Calculated properties

Q: What does HISS give for an O vacancy with added NH near the interface of amorphous SiO2 on amorphous InGaZnO4 (model 2) (1.3 Å into the amorphous InGaZnO4 from interface 2) (remark: one site in one model; a lower structure may be missing; the passivant doesn't stay bonded at the defect; includes a wider rearrangement of the stack; an unsure charge correction; not checked against measurements)?
A: The binding energy (positive if bound) relative to a free NH radical (Fermi level at the VBM of amorphous InGaZnO4) is 5.26 eV.

Q: What does hybrid DFT (HSE06) give for a V_O + NH complex near the a-Al2O3/a-InGaZnO4 interface (0.2 Å into the amorphous InGaZnO4 from interface 1) (remark: one site in one model; a lower structure may be missing; the passivant doesn't stay bonded at the defect; includes a wider rearrangement of the stack; not checked against measurements)?
A: The binding energy (positive if bound) relative to a free NH radical (Fermi level at the VBM of amorphous InGaZnO4) is 5.79 eV and the binding energy (positive if bound) relative to a free NH radical (Fermi level at mid-gap of amorphous InGaZnO4) is 3.17 eV.

Q: What does DFT (r2SCAN) give for an O vacancy with added NH near the interface of amorphous HfO2 on amorphous In2O3 (6.5 Å into the amorphous In2O3 from interface 1) (remark: one site in one model; a lower structure may be missing; not checked against measurements)?
A: The binding energy (positive if bound) relative to a free NH radical (Fermi level at the CBM of amorphous In2O3) is 3.75 eV.